Calculated properties

compound & symmetry & case & functional & remark & result \\
\hline
Al$_3$GaZn$_2$O$_8$ & Cm, No. 8 & -2% [001] uniaxial strain & GGA-PBE & doubtful & hole mass (harmonic mean over directions) 1.503 m_e \\
Mg4ZrTiO8 & C2/m & - & r2SCAN meta-GGA & doubtful & hole mass (harmonic mean over directions) 1.886 m_e \\
lithium niobite (LiNbO$_2$) & - & pressurized to 3 GPa & mBJ & - & hole mass (harmonic mean over directions) 0.775 m_e \\
TiHfSr$_2$O$_6$ & I4/m, No. 87 & +3.6% (001) biaxial strain, out-of-plane dimension fixed & GGA-PBEsol & doubtful & hole mass (harmonic mean over directions) 1.642 m_e; energy relative to the unstrained cell 34.87 meV/atom \\
S1 Se1 Te2 W2 & P3m1, No. 156 & - & rev-vdW-DF2 & - & hole mass (harmonic mean over directions) 0.984 m_e \\
S1 Se1 Sn4 Te2 & Pm, No. 6 & - & rev-vdW-DF2 & doubtful: the gap is so narrow that the bands may be inverted & hole mass (harmonic mean over directions) 0.134 m_e \\
Ge4S2SeTe & Pm & +2% biaxial strain in the (001) plane & GLLB-SC & - & hole mass (harmonic mean over directions) 2.285 m_e \\
SnZrSr$_2$O$_6$ & I4/m, No. 87 & - & GGA-PBEsol & doubtful & hole mass (harmonic mean over directions) 2.389 m_e \\
HfZrN2Br2 & - & sheet, +1.5% uniaxial strain in its plane, at right angles to a shortest lattice vector & GGA-PBE & - & hole mass (harmonic mean over directions) 1.522 m_e \\
TiBe$_2$GeO$_6$ & R3, No. 146 & - & GGA-PBE & - & hole mass (harmonic mean over directions) 2.509 m_e \\
hexagonal KSr$_{2}$AsCl$_{2}$ & P-6m2, no. 187 & - & GGA-PBEsol & - & hole mass (harmonic mean over directions) 0.935 m_e; shear modulus (Hill average) 13.23 GPa; Young's modulus (Hill average) 34.05 GPa; elastic constant C11 49.82 GPa; elastic constant C12 22.60 GPa \\
Fe$_3$RuC$_4$ & R3, No. 146 & -0.75% (11$\bar{2}$0) biaxial strain & DFT-LDA & doubtful: the gap is so narrow that the bands may be inverted & hole mass (harmonic mean over directions) 1.835 m_e \\